Within DFT (r2SCAN), Sn3Si6C (space group #44) (under biaxial strain of +0.5% in the (001) plane) is found to have a d_max from Sn to its first coordination shell of 2.567 Å and a strain component in the direction normal to (001) of -0.393 %. Within hybrid DFT (HSE06), Pb4SnSe2Te3 (space group #44) is found to have a d_max from Sn to its first coordination shell of 3.193 Å. Y4CoNi3Sn2 (space group Cm) (-1% biaxial strain in the (010) plane) was studied in DFT (r2SCAN), where its d_max from Sn to its first coordination shell equals 2.744 Å and its strain component in the direction normal to (010) equals 1.151 %. Cd2SnHg3Te6 (space group #8) (under 2 GPa pressure) was studied in DFT (r2SCAN), where its d_max from Sn to its first coordination shell equals 3.069 Å and its volume strain εV equals -3.592 %. Within r2SCAN+D3(BJ), HfSn3S4Se2Te2 (space group Cm) (-0.8% biaxial strain in the (001) plane) is found to have a d_max from Sn to its first coordination shell of 2.890 Å and a strain component in the direction normal to (001) of 0.394 %. Within DFT (r2SCAN), SnGeSeTe (space group Pmmm) (at 1 GPa) is found to have a d_max from Sn to its first coordination shell of 2.991 Å and a volume strain εV of -1.781 %. Within hybrid DFT (HSE06), Sr3SnTe4 (space group Pmm2) (+2% uniaxial strain along [001]) is found to have a d_max from Sn to its first coordination shell of 3.645 Å and a mean ε_trans of -0.511 %. CdSnAs2 (space group Ama2) (-1.5% biaxial strain in the (001) plane) was studied in DFT (r2SCAN), where its d_max from Sn to its first coordination shell equals 2.717 Å and its strain component in the direction normal to (001) equals 1.839 %.